Within DFT (LDA), WMoO₆ (Fm3̄m) (remark: doubtful: the gap is so narrow that the bands may be crossed or inverted) is found to have a calculated smallest direct gap of 0.121 eV.
Within PET-OMAD-S (machine-learned potential), Ta₂NbC₃ (P6̄m2) is found to have a volume of 11.3 Å³ per atom.